Simulation summary

compound; space group; method; volume-normalized absorption cross section of a small nanosphere in water (400–700 nm) [μm²/μm³]; volume-normalized absorption cross section of a small nanosphere in water (700–1350 nm) [μm²/μm³]
Sr₂RhPd₃In₄; P-4m2; DFT-r2SCAN; 32; 4.3